First-principles data

Q: What does r²SCAN-D4//ωB97X-D3(BJ) give for the gas-phase reaction RuF5 + N2H4 → Ru(NH2NH)F4 + HF (remark: the same calculation in ωB97M-V missed its lab check on transition metals' reaction enthalpies; spin-contaminated)?
A: The molar reaction enthalpy Δ_rH at T = 298 K is -150.5 kJ mol⁻¹.

Task: estimate the PBE0-D3(BJ) result for the gas-phase reaction TaO(OiPr)3 → Ta(O)H(OiPr)2 + Me2CO (remark: not checked against measurements).
Answer: ΔH(298 K) of reaction 203.8 kJ mol⁻¹ and ΔS_rxn at 298 K and 1 bar 200 J/(mol K)

Task: estimate the optB88-vdW//PBE0-D3(BJ) result for the gas-phase reaction cyclo[C(CH2CH3)CH2CH2CH2CH] → cyclo[C(CH2CH3)CHCH2CHCH] + H2 (remark: not checked against measurements).
Answer: enthalpy change for the reaction at 298 K 85.4 kJ mol⁻¹

Q: What does PBE0-D3(BJ) give for the gas-phase reaction Fe(hfac)2 + H2O → Fe(OH)(hfac) + Hhfac (hfac: hexafluoroacetylacetonato) (remark: not checked against measurements)?
A: The ΔH(298 K) of reaction is 118.4 kJ mol⁻¹ and the ΔS_rxn at 298 K and 1 bar is 65 J/(mol K).

Task: estimate the PBE0-D3(BJ) result for the gas-phase reaction ZnMe(NEtMe) → ZnHMe + MeN=CHMe (remark: not checked against measurements).
Answer: ΔH(298 K) of reaction 95.9 kJ mol⁻¹ and ΔS_rxn at 298 K and 1 bar 142 J/(mol K)

Q: What does CCSD(T)//ωB97X-D3(BJ) give for the gas-phase protolysis Ni(CH2CHCH2)2 + N2H4 → Ni(CH2CHCH2)(NH2NH) + CH3CHCH2 (remark: the same calculation in ωB97M-V missed its lab check on transition metals' reaction enthalpies; a large T1 diagnostic)?
A: The molar reaction enthalpy Δ_rH at T = 298 K is 15.2 kJ mol⁻¹.

Q: What does PBE0-D3(BJ)//ωB97X-D3(BJ) give for the gas-phase reaction IrCl3 + HI → IrCl2I + HCl (remark: the same calculation in ωB97M-V missed its lab check on transition metals' reaction enthalpies; strong spin-orbit coupling is left out)?
A: The molar reaction enthalpy Δ_rH at T = 298 K is -56.7 kJ mol⁻¹.

Task: estimate the ωB97M-V//PBE0-D3(BJ) result for the gas-phase reaction MoOI2 → MoOI + I (remark: not checked against measurements).
Answer: enthalpy change for the reaction at 298 K 289.5 kJ mol⁻¹

Task: estimate the ωB97M-V//ωB97X-D3(BJ) result for the gas-phase reaction Al(CH3)2Cl + N2H4 → Al(NH2NH)(CH3)Cl + CH4.
Answer: molar reaction enthalpy Δ_rH at T = 298 K -103.1 kJ mol⁻¹, ΔG_rxn (100 °C, 1 bar) -90.2 kJ mol⁻¹, ΔG_rxn (200 °C, 1 bar) -87.3 kJ mol⁻¹, ΔG_rxn (300 °C, 1 bar) -84.4 kJ mol⁻¹ and ΔG_rxn (400 °C, 1 bar) -81.5 kJ mol⁻¹

Q: What does ωB97M(2)//PBE0-D3(BJ) give for the gas-phase reaction Al(CH3CH(CH2)CH3)2Cl → Al(CH3CH(CH2)CH3)(CH3)Cl + CH3CHCH2 (remark: not checked against measurements)?
A: The enthalpy change for the reaction at 298 K is 81.7 kJ mol⁻¹.

Q: What does r²SCAN-D4//PBE0-D3(BJ) give for the gas-phase reaction SeH(SH) → Se + H2S (remark: not checked against measurements)?
A: The ΔH(298 K) of reaction is 178.3 kJ mol⁻¹.

Q: What does PBE0-D3(BJ) give for the gas-phase reaction SbH2(NMe2) → SbH + HNMe2 (remark: not checked against measurements)?
A: The ΔH(298 K) of reaction is 73.0 kJ mol⁻¹ and the ΔS_rxn at 298 K and 1 bar is 138 J/(mol K).

Task: estimate the CCSD(T)//PBE0-D3(BJ) result for the gas-phase reaction AlH(CH3)I → Al(CH3) + HI (remark: the same calculation in ωB97M-V missed its lab check).
Answer: enthalpy change for the reaction at 298 K 256.0 kJ mol⁻¹

Q: What does PW6B95-D3(BJ)//ωB97X-D3(BJ) give for the gas-phase reaction MoO2Br2 + Si(OSiH3)3 → MoOBr2 + Si(O)(OSiH3)3 (second reactant: a molecular model of an E′ centre, which is a threefold Si with an unpaired electron; surface modeled: silica) (remark: not checked against measurements; the pair has a much lower bound form, so the molecule may stay on the site instead)?
A: The molar reaction enthalpy Δ_rH at T = 298 K is 82.8 kJ mol⁻¹.

Task: estimate the PBE0-D3(BJ) result for the gas-phase reaction Ag(iPr-amd) + H2O → Ag(OH) + HiPr-amd (iPr-amd: N,N'-diisopropylacetamidinato) (remark: not checked against measurements).
Answer: ΔH(298 K) of reaction 55.5 kJ mol⁻¹ and ΔS_rxn at 298 K and 1 bar 25 J/(mol K)

Task: estimate the CCSD(T)//ωB97X-D3(BJ) result for the ligand redistribution TiI4(g) + Al(C2H5)3(g) → Ti(C2H5)I3(g) + Al(C2H5)2I(g) (remark: not checked against measurements).
Answer: molar reaction enthalpy Δ_rH at T = 298 K -18.5 kJ mol⁻¹